- NiO2 (R-3m), double counting: following, bands: r2scan, kelvin: 600, wavelength: 633: r2SCAN+DMFT at 600 K with no U on the anions, paramagnetic, at long wavelengths DMFT refractive index n in the long-wavelength limit 3.49
- Nd2NiMnO6 double perovskite, double counting: following, bands: r2scan, kelvin: 600, wavelength: 633: r2SCAN+DMFT at 600 K with no U on the anions, paramagnetic, at long wavelengths DMFT refractive index n in the long-wavelength limit 2.32